Si(111), with one H on each top Si atom, etch step (*Si)Ge(OH)3 + H(g) → *Si• + GeH(OH)3(g) (H• breaking the last Ge-Si back bond, from the Ge side), 1.15 nm² cell
functional: rev-vdW-DF2//r²SCAN+rVV10
remark: r2SCAN+rVV10 missed its lab check on barriers; for an etchant aimed at that atom, though a free one may go elsewhere; no saddle was found; semilocal DFT tends to lower or remove radicals' barriers
overall barrier (largest rise from any state to a later one, desorption included): 0.31 eV

hydroxylated (0001) surface of α-Al2O3 with OH coverages of 5.1 nm⁻² (terminal) and 5.1 nm⁻² (bridging), surface O atom (bonded to 2 H and Al; donating an H bond to O; 0.3 Å below the adsorbate-free surface's top heavy atom) beside intact adsorbed acetic acid, at a coverage of 0.73/nm²
functional: r²SCAN ΔSCF on r²SCAN+rVV10 geometries
remark: a bond of the surface opens
core-level O 1s binding energy (from the vacuum level of the adsorbate-free surface, calibrated to one measured line): 539.58 eV
core-level O 1s binding-energy shift (relative to the substrate's own line): 3.06 eV
initial-state part of the O 1s shift (relative to the substrate's own line): 1.91 eV
final-state (screening) part of the O 1s shift (relative to the substrate's own line): 1.15 eV

amorphous In-Ga oxide (In:Ga = 1:5), In atom (neighbours O at 2.13, 2.13, 2.13, 2.14, 2.25 and 2.35 Å; nearest metal Ga at 3.15 Å; 4.86 Å from the defect) at an O vacancy holding one H (charge 0; as H on metal; the missing O was bonded to 1 In and 2 Ga; nearest metals Ga at 1.7 Å, In at 1.9 Å, Ga at 2.3 Å, Ga at 3.3 Å and In at 3.4 Å)
functional: LAK on r²SCAN geometries
remark: not checked against measurements; a learned potential made the glass; the isotropic part lacks core polarization; this form is never the stable one in HSE06
isotropic ¹¹⁵In hyperfine coupling: 90.0 MHz
principal ¹¹⁵In hyperfine value (smallest in size): 87.0 MHz
principal ¹¹⁵In hyperfine value (middle in size): 88.0 MHz
principal ¹¹⁵In hyperfine value (largest in size): 96.0 MHz

gas-phase silylation reaction Ti(CH3)Cl3 + SiH2Cl2 → Ti(SiHCl2)(CH3)Cl2 + HCl
functional: transition-state theory with Eckart tunneling on CCSD(T)//ωB97X-D3(BJ)
remark: not checked against measurements; its basis overbinds saddles with such heavy atoms, so the barrier is probably too low
log10 of the rate constant in cm³ molecule⁻¹ s⁻¹ (100 °C, high-pressure limit): -41.9
log10 of the rate constant in cm³ molecule⁻¹ s⁻¹ (200 °C, high-pressure limit): -36.3
log10 of the rate constant in cm³ molecule⁻¹ s⁻¹ (300 °C, high-pressure limit): -32.6
log10 of the rate constant in cm³ molecule⁻¹ s⁻¹ (400 °C, high-pressure limit): -29.9

bare θ-TaN(0001), ending in Ta, surface Ta atom (bonded to 3 N, and to Mo and Cl of the adsorbate; level with the adsorbate-free surface's top heavy atom) beside reacted MoO2Cl2 (split into ClMo (on Ta), 2 × O (on Ta) and Cl (on Ta)), at a coverage of 1.12/nm²
functional: r²SCAN ΔSCF on r²SCAN+rVV10 geometries
remark: its lab check passed, but had no case like this; the surface is metastable, as it has a lower form; other products may be lower
core-level Ta 4f7/2 binding-energy shift (relative to the substrate's own line): -1.03 eV
initial-state part of the Ta 4f7/2 shift (relative to the substrate's own line): -0.74 eV
final-state (screening) part of the Ta 4f7/2 shift (relative to the substrate's own line): -0.29 eV

HCHO* dissociation to HCO* + H* on CH3/Ru(0001) with 5.9 CH3 species/nm², A = 1.02 nm²
functional: r²SCAN+rVV10//rev-vdW-DF2
remark: not checked against measurements; an adsorbed state may be short-lived
reaction energy (each species adsorbed separately): -0.53 eV

zinc-blende SiGe [F-43m], Ni on Si's site, an ordered alloy, in its lowest form at each charge
functional: r2SCAN
remark: the same atoms are lower as another defect; the spin is unsure; not checked against measurements
relaxation volume (charge 0): -4.4 Å³
slope of the formation energy with tensile biaxial strain in the (001) plane (charge 0, minimum over orientations): -39 meV/%
slope of the formation energy with tensile biaxial strain in the (001) plane (charge 0, maximum over orientations): 65 meV/%
slope of the formation energy with tensile strain under uniaxial stress along [110] (charge 0, minimum over orientations): -19 meV/%
slope of the formation energy with tensile strain under uniaxial stress along [110] (charge 0, maximum over orientations): 31 meV/%

the gas-phase reaction SiCl3(O2CH) → SiCl3 + O2CH
functional: CCSD(T)//PBE0-D3(BJ)
remark: not checked against measurements; a large T1 diagnostic; the program warned about an electronic state
bond dissociation enthalpy at 298 K: 496.7 kJ/mol